Simulation summary

We ran r²SCAN+rVV10 on amorphous Ge40Te43S17 (remark: a learned potential made the glass) and found that its harmonic heat capacity (100 K) is 0.199 J/(g K), its harmonic heat capacity (150 K) is 0.234 J/(g K), its harmonic heat capacity (200 K) is 0.251 J/(g K), its harmonic heat capacity (250 K) is 0.260 J/(g K), its harmonic heat capacity (300 K) is 0.265 J/(g K) and its harmonic heat capacity (400 K) is 0.271 J/(g K).
We ran r2SCAN meta-GGA on amorphous Co50Fe21Ta17Nb12 (remark: a learned potential made the glass) and found that its harmonic heat capacity (500 K) is 0.292 J/(g K) and its harmonic heat capacity (600 K) is 0.294 J/(g K).
When amorphous Si79Ca21 oxide is calculated with r²SCAN+rVV10 (remark: a learned potential made the glass), the harmonic heat capacity (500 K) is 0.941 J/(g K) and the harmonic heat capacity (600 K) is 0.998 J/(g K).
We ran r²SCAN+rVV10 on amorphous Ge47Te36Se17 (remark: a learned potential made the glass) and found that its harmonic heat capacity (500 K) is 0.263 J/(g K) and its harmonic heat capacity (600 K) is 0.264 J/(g K).
When amorphous Co65Cr23Hf12 is calculated with r2SCAN meta-GGA (remark: a learned potential made the glass), the harmonic heat capacity (500 K) is 0.338 J/(g K) and the harmonic heat capacity (600 K) is 0.341 J/(g K).
When amorphous Hf0.7Y0.3O0.925N0.617 is calculated with r²SCAN+rVV10 (remark: a learned potential made the glass), the harmonic heat capacity (100 K) is 0.124 J/(g K), the harmonic heat capacity (150 K) is 0.180 J/(g K), the harmonic heat capacity (200 K) is 0.224 J/(g K), the harmonic heat capacity (250 K) is 0.256 J/(g K), the harmonic heat capacity (300 K) is 0.280 J/(g K) and the harmonic heat capacity (400 K) is 0.309 J/(g K).
We ran r²SCAN+rVV10 on amorphous Si19B28C53 (2.455 g/cm3) (remark: a learned potential made the glass) and found that its harmonic heat capacity (500 K) is 1.25 J/(g K) and its harmonic heat capacity (600 K) is 1.35 J/(g K).
When amorphous C58H42 (1.477 g/cm3) is calculated with r²SCAN+rVV10 (remark: a learned potential made the glass), the harmonic heat capacity (500 K) is 1.75 J/(g K) and the harmonic heat capacity (600 K) is 1.99 J/(g K).
We ran r²SCAN+rVV10 on amorphous Zn51Sn28Ga21 oxide (remark: a learned potential made the glass) and found that its harmonic heat capacity (100 K) is 0.199 J/(g K), its harmonic heat capacity (150 K) is 0.289 J/(g K), its harmonic heat capacity (200 K) is 0.358 J/(g K), its harmonic heat capacity (250 K) is 0.409 J/(g K), its harmonic heat capacity (300 K) is 0.446 J/(g K) and its harmonic heat capacity (400 K) is 0.492 J/(g K).
We ran r²SCAN+rVV10 on amorphous 92Ta2O5-8Nb2O5 (mol%) (remark: a learned potential made the glass) and found that its harmonic heat capacity (500 K) is 0.358 J/(g K) and its harmonic heat capacity (600 K) is 0.371 J/(g K).
We ran r²SCAN+rVV10 on amorphous Si57Ge29Ca14 oxide (remark: a learned potential made the glass) and found that its harmonic heat capacity (100 K) is 0.253 J/(g K), its harmonic heat capacity (150 K) is 0.381 J/(g K), its harmonic heat capacity (200 K) is 0.484 J/(g K), its harmonic heat capacity (250 K) is 0.567 J/(g K), its harmonic heat capacity (300 K) is 0.636 J/(g K) and its harmonic heat capacity (400 K) is 0.738 J/(g K).
We ran r²SCAN+rVV10 on amorphous Si57H43 (1.769 g/cm3) (remark: a learned potential made the glass) and found that its harmonic heat capacity (500 K) is 1.15 J/(g K) and its harmonic heat capacity (600 K) is 1.21 J/(g K).
When amorphous 42.1ZrO2-40.9HfO2-17Al2O3 (mol%) is calculated with r²SCAN+rVV10 (remark: a learned potential made the glass), the harmonic heat capacity (500 K) is 0.471 J/(g K) and the harmonic heat capacity (600 K) is 0.489 J/(g K).
When amorphous Ge50Ga16S34 is calculated with r²SCAN+rVV10 (remark: a learned potential made the glass), the harmonic heat capacity (500 K) is 0.414 J/(g K) and the harmonic heat capacity (600 K) is 0.418 J/(g K).
We ran r²SCAN+rVV10 on amorphous 54.3ZrO2-30.9HfO2-6.4Lu2O3-8.5TiO2 (mol%) (remark: a learned potential made the glass) and found that its harmonic heat capacity (100 K) is 0.145 J/(g K), its harmonic heat capacity (150 K) is 0.224 J/(g K), its harmonic heat capacity (200 K) is 0.285 J/(g K), its harmonic heat capacity (250 K) is 0.330 J/(g K), its harmonic heat capacity (300 K) is 0.363 J/(g K) and its harmonic heat capacity (400 K) is 0.404 J/(g K).
We ran r2SCAN meta-GGA on amorphous Ti63W23B14 (remark: a learned potential made the glass; some cells are partly ordered) and found that its harmonic heat capacity (100 K) is 0.174 J/(g K), its harmonic heat capacity (150 K) is 0.233 J/(g K), its harmonic heat capacity (200 K) is 0.266 J/(g K), its harmonic heat capacity (250 K) is 0.287 J/(g K), its harmonic heat capacity (300 K) is 0.300 J/(g K) and its harmonic heat capacity (400 K) is 0.314 J/(g K).